Simulation summary

Within isotropic Eliashberg theory in r2SCAN, ScTiNi<sub>2</sub> in P4/mmm (spin-orbit: if heavy) is found to have a T<sub>c</sub> (isotropic Migdal–Eliashberg) of 3.9 K. Measurements on NbO (Pm-3m) find a superconducting temperature of 1.25 K (NaCl type, highest for the substance). Within isotropic Eliashberg theory in r2SCAN, niobium monoxide in Pm-3m is found to have a T<sub>c</sub> (isotropic Migdal–Eliashberg) of 2.4 K. ScZrP<sub>2</sub> in P4/mmm (spin-orbit: if heavy) was studied in isotropic Eliashberg theory in r2SCAN, where its T<sub>c</sub> (isotropic Migdal–Eliashberg) equals 0.2 K. Ta<sub>2</sub>V<sub>3</sub>Ge in P6<sub>3</sub>/mmc was studied in isotropic Eliashberg theory in r2SCAN, where its T<sub>c</sub> (isotropic Migdal–Eliashberg) equals 11.5 K. Sr<sub>2</sub>Ir in Fm-3m (spin-orbit: if heavy) was studied in Eliashberg theory (on r2SCAN's linear response, with PBEsol's spin-orbit correction), where its T<sub>c</sub> (isotropic Migdal–Eliashberg) equals 0.3 K, its T<sub>c</sub> (anisotropic Eliashberg, r2SCAN, any SOC correction included) equals 0.4 K, its λ equals 0.45, its r2SCAN logarithmically averaged phonon energy ħω_log, with the spin-orbit coupling correction if any equals 7.8 meV, its r2SCAN electronic specific heat coefficient γ, including any spin-orbit correction equals 11.30 mJ/(mol K²) and its intrinsic London penetration depth from r²SCAN, with any correction for spin-orbit coupling equals 71 nm. Within isotropic Eliashberg theory in r2SCAN, fluorite-type niobium dihydride in Fm-3m (spin-orbit: if heavy) is found to have a T<sub>c</sub> (isotropic Migdal–Eliashberg) of 1.0 K. Within isotropic Eliashberg theory in r2SCAN, Mg<sub>6</sub>B<sub>2</sub>N in P-3m1 (spin-orbit: if heavy) is found to have a T<sub>c</sub> (isotropic Migdal–Eliashberg) of 0.0 K. Within isotropic Eliashberg theory in r2SCAN, ScNb5C6 in P-3m1 (spin-orbit: if heavy) is found to have a T<sub>c</sub> (isotropic Migdal–Eliashberg) of 12.2 K. Within isotropic Eliashberg theory in r2SCAN, TiAl<sub>7</sub> in P4/mmm (spin-orbit: if heavy) is found to have a T<sub>c</sub> (isotropic Migdal–Eliashberg) of 4.0 K. Within isotropic Eliashberg theory in r2SCAN, LaMg<sub>4</sub>Pd in Pmma is found to have a T<sub>c</sub> (isotropic Migdal–Eliashberg) of 0.6 K. In the lab, In3Te4 (R-3m) shows a superconducting temperature of 1.25 K. In<sub>3</sub>Te<sub>4</sub> in R-3m (spin-orbit: if heavy) was studied in Eliashberg theory (on r2SCAN's linear response, with PBEsol's spin-orbit correction), where its T<sub>c</sub> (isotropic Migdal–Eliashberg) equals 0.9 K, its T<sub>c</sub> (anisotropic Eliashberg, r2SCAN, any SOC correction included) equals 0.9 K, its λ equals 0.61, its r2SCAN logarithmically averaged phonon energy ħω_log, with the spin-orbit coupling correction if any equals 5.0 meV, its r2SCAN electronic specific heat coefficient γ, including any spin-orbit correction equals 4.96 mJ/(mol K²) and its intrinsic London penetration depth from r²SCAN, with any correction for spin-orbit coupling equals 82 nm. Within isotropic Eliashberg theory in r2SCAN, La<sub>2</sub>Rh<sub>5</sub>PdB<sub>4</sub> in Pmmm (spin-orbit: if heavy) is found to have a T<sub>c</sub> (isotropic Migdal–Eliashberg) of 2.2 K. PS<sub>2</sub> in P-3m1 (spin-orbit: if heavy) was studied in isotropic Eliashberg theory in r2SCAN, where its T<sub>c</sub> (isotropic Migdal–Eliashberg) equals 11.2 K. Ta<sub>4</sub>MoC<sub>4</sub> in I4/m (spin-orbit: if heavy) was studied in Eliashberg theory (on r2SCAN's linear response, with PBEsol's spin-orbit correction), where its T<sub>c</sub> (isotropic Migdal–Eliashberg) equals 0.6 K, its T<sub>c</sub> (anisotropic Eliashberg, r2SCAN, any SOC correction included) equals 0.7 K, its λ equals 0.42, its r2SCAN logarithmically averaged phonon energy ħω_log, with the spin-orbit coupling correction if any equals 24.5 meV, its r2SCAN electronic specific heat coefficient γ, including any spin-orbit correction equals 7.44 mJ/(mol K²) and its intrinsic London penetration depth from r²SCAN, with any correction for spin-orbit coupling equals 62 nm. Within Eliashberg theory (on r2SCAN's linear response, with PBEsol's spin-orbit correction), silicon telluride in R-3m (spin-orbit: if heavy) is found to have a T<sub>c</sub> (isotropic Migdal–Eliashberg) of 4.6 K, a T<sub>c</sub> (anisotropic Eliashberg, r2SCAN, any SOC correction included) of 4.7 K, a λ of 0.85, a r2SCAN logarithmically averaged phonon energy ħω_log, with the spin-orbit coupling correction if any of 9.7 meV, a r2SCAN electronic specific heat coefficient γ, including any spin-orbit correction of 10.47 mJ/(mol K²) and an intrinsic London penetration depth from r²SCAN, with any correction for spin-orbit coupling of 69 nm. holmium dodecaboride in Fm-3m was studied in isotropic Eliashberg theory in r2SCAN, where its T<sub>c</sub> (isotropic Migdal–Eliashberg) equals 0.0 K. LuB in R-3m (spin-orbit: if heavy) was studied in Eliashberg theory (on r2SCAN's linear response, with PBEsol's spin-orbit correction), where its T<sub>c</sub> (isotropic Migdal–Eliashberg) equals 0.4 K, its T<sub>c</sub> (anisotropic Eliashberg, r2SCAN, any SOC correction included) equals 0.7 K, its λ equals 0.41, its r2SCAN logarithmically averaged phonon energy ħω_log, with the spin-orbit coupling correction if any equals 22.5 meV, its r2SCAN electronic specific heat coefficient γ, including any spin-orbit correction equals 3.08 mJ/(mol K²) and its intrinsic London penetration depth from r²SCAN, with any correction for spin-orbit coupling equals 58 nm. MnGaSi in I4/mmm was studied in isotropic Eliashberg theory in r2SCAN, where its T<sub>c</sub> (isotropic Migdal–Eliashberg) equals 0.0 K. Zr<sub>5</sub>NbN<sub>6</sub> in C2/m was studied in isotropic Eliashberg theory in r2SCAN, where its T<sub>c</sub> (isotropic Migdal–Eliashberg) equals 19.3 K. Within isotropic Eliashberg theory in r2SCAN, BaZnGe3 in I4mm is found to have a T<sub>c</sub> (isotropic Migdal–Eliashberg) of 1.8 K. YScSe<sub>2</sub> in R3m was studied in isotropic Eliashberg theory in r2SCAN, where its T<sub>c</sub> (isotropic Migdal–Eliashberg) equals 0.0 K. V3AlC2 in P63/mmc was studied in isotropic Eliashberg theory in r2SCAN, where its T<sub>c</sub> (isotropic Migdal–Eliashberg) equals 0.0 K. Within isotropic Eliashberg theory in r2SCAN, ScHf<sub>5</sub>N<sub>5</sub> in C2/m is found to have a T<sub>c</sub> (isotropic Migdal–Eliashberg) of 2.0 K. Within isotropic Eliashberg theory in r2SCAN, MgAl2Si2 in P-3m1 (spin-orbit: if heavy) is found to have a T<sub>c</sub> (isotropic Migdal–Eliashberg) of 0.0 K.